Calculated properties

[HISS] W on Ga's site near the interface of amorphous Al2O3 on amorphous InGa3Zn2O8, 6.3 Å into the amorphous InGa3Zn2O8 from interface 1 (remark: one site in one model; the glass itself may hold the carrier; the same calculation in HSE06 missed its lab check): transition level above valence band of amorphous InGa3Zn2O8 (+2/+1) = 3.40 eV
[TASK] V_O defect in the interface region of a-HfO2 on a-InGa3Zn2O8, 1.7 Å from interface 2 in a-InGa3Zn2O8, coordinated by 2 Ga, 1 In and 1 Zn (remark: one site in one model; a metastable level in HSE06; includes a wider rearrangement of the stack; not converged with the cell's size; the same calculation in HSE06 missed its lab check): transition level above valence band of amorphous InGa3Zn2O8 (+1/0) = 1.00 eV